DFT results

SnAl₃Ga₂Ba₅ (space group P-6m2), neutral gallium on the tin site (Ga(Sn)), 44-atom host supercell
functional: HSE06 hybrid DFT
remark: doubtful
D(E) averaged from about 0.4 eV below to about 0.4 eV above E_F: 0.377 states/eV per atom

Ga₄Ag₈Sr (space group P-1), copper incorporated on the silver sublattice (Cu(Ag)) (10-fold site), on 1 of 16 sublattice sites
functional: DFT (PBEsol)
D(E) averaged from about 0.4 eV below to about 0.4 eV above E_F: 0.304 states/eV per atom

ZnAg₂GeTe₄ (space group I-42m), neutral zinc on the germanium site (Zn(Ge)), 32-atom host supercell
functional: rev-vdW-DF2
D(E) averaged from about 0.4 eV below to about 0.4 eV above E_F: 0.362 states/eV per atom

GaY₈Te₄S₃ (space group R-3m), neutral nitrogen interstitial (Nᵢ), 32-atom host supercell
functional: HSE06 hybrid DFT
D(E) averaged from about 0.4 eV below to about 0.4 eV above E_F: 0.308 states/eV per atom

WTiP₂ (space group P-3m1)
functional: HSE06 hybrid DFT
D(E) averaged from about 0.4 eV below to about 0.4 eV above E_F: 0.343 states/eV per atom

L12 trinickel aluminide, niobium incorporated on the aluminum sublattice (Nb(Al)), on 1 of 8 sublattice sites
functional: r²SCAN+rVV10
D(E) averaged from about 0.4 eV below to about 0.4 eV above E_F: 0.587 states/eV per atom
spin polarisation near the Fermi level: -44.74 %
largest atomic spin magnetic moment: 0.308 μ_B

Ga₂InTi₅ (space group I4/mcm)
functional: HSE06 hybrid DFT
D(E) averaged from about 0.4 eV below to about 0.4 eV above E_F: 0.834 states/eV per atom

AgCu2I4 (space group I-4)
functional: TM
D(E) averaged from about 0.4 eV below to about 0.4 eV above E_F: 0.783 states/eV per atom

Ni₄PtIr₃Si₈ (space group Pm)
functional: HSE06 hybrid DFT
D(E) averaged from about 0.4 eV below to about 0.4 eV above E_F: 0.174 states/eV per atom

Ca2La3Sn3 (space group P63/mcm)
functional: r²SCAN+rVV10
remark: doubtful: the average over energy may be far from the value at the Fermi level itself, and can even change the other way
D(E) averaged from about 0.4 eV below to about 0.4 eV above E_F: 0.470 states/eV per atom

Mn₅B₂Ge (space group Fmmm), neutral boron on the germanium site (B(Ge)), 32-atom host supercell
functional: SOGGA11
D(E) averaged from about 0.4 eV below to about 0.4 eV above E_F: 0.993 states/eV per atom
spin polarisation near the Fermi level: 18.16 %
net spin magnetisation per cell: 26.72 μ_B
largest atomic spin magnetic moment: 1.568 μ_B

L12 Ni3Ge (space group Pm-3m), Zn substituting for Ge, 1 in 8
functional: HSE06 hybrid DFT
D(E) averaged from about 0.4 eV below to about 0.4 eV above E_F: 0.551 states/eV per atom

BiPt₂Te₃ (space group P-3m1)
functional: r²SCAN+SOC
D(E) averaged from about 0.4 eV below to about 0.4 eV above E_F: 0.363 states/eV per atom

SrScSb (space group I4/mmm), Zr substituting for Sc, 1 in 10
functional: GAM
D(E) averaged from about 0.4 eV below to about 0.4 eV above E_F: 1.113 states/eV per atom

Al₃B₅P₅As₃ (space group P3m1), titanium incorporated on the aluminum sublattice (Ti(Al)) (site 2 of 3), on 1 of 9 sublattice sites
functional: DFT (PBEsol)
D(E) averaged from about 0.4 eV below to about 0.4 eV above E_F: 0.210 states/eV per atom
spin polarisation near the Fermi level: 5.56 %
net spin magnetisation per cell: 0.446 μ_B
largest atomic spin magnetic moment: 0.181 μ_B

VW₃S₅Se₃ (space group P3m1), neutral tungsten monovacancy (v(W)) (site 2 of 3), 36-atom host supercell
functional: MVS
D(E) averaged from about 0.4 eV below to about 0.4 eV above E_F: 0.129 states/eV per atom
spin polarisation near the Fermi level: -26.22 %
net spin magnetisation per cell: 2.936 μ_B
largest atomic spin magnetic moment: 0.984 μ_B